compound  symmetry  system  theory  remark  result
Li₂NaN₃O₆  Imm2  -  DFT-r2SCAN  doubtful  hole effective mass m_h* harmonically averaged over directions 2.996 m0
ZnBaOSe  Pm  -  DFT-PBE  -  hole effective mass m_h* harmonically averaged over directions 0.634 m0
ordered Mg₀.₅Cd₀.₅Al₁.₅In₀.₅S₄  R3m  -  DFT-r2SCAN  -  hole effective mass m_h* harmonically averaged over directions 1.272 m0; excess enthalpy over a mechanical mixture of F4̄3m MgCdIn₄S₈ and F4̄3m MgCdAl₄S₈ 13.47 meV per atom
PtS2  P-3m1  sheet, 4 layers  DFT-PBEsol  -  hole effective mass m_h* harmonically averaged over directions 4.371 m0
ordered Mg₂TiSi₀.₅Ge₀.₅O₆  R3  -  DFT-PBE  -  hole effective mass m_h* harmonically averaged over directions 1.640 m0; arithmetic mean of the Voigt and Reuss shear moduli 88.65 GPa; Hill Young's modulus E_H 226.2 GPa; second-order elastic constant C11 331.6 GPa; second-order elastic constant C12 137.8 GPa; second-order elastic constant C13 79.78 GPa
Pb₃SnI₈  P3̄m1  -  DFT (LDA)  doubtful  hole effective mass m_h* harmonically averaged over directions 0.600 m0
SnRbCsIBr₅  Imm2  -  DFT-PBEsol  -  hole effective mass m_h* harmonically averaged over directions 0.859 m0; max. Γ phonon freq. (computed cell) 204.7 cm^-1; excess enthalpy over a mechanical mixture of F4̄3m CsRbSnI₆ and F4̄3m CsRbSnBr₆ 5.285 meV per atom
LuAsO₄  I4₁/amd  -  DFT-r2SCAN  doubtful  hole effective mass m_h* harmonically averaged over directions 3.388 m0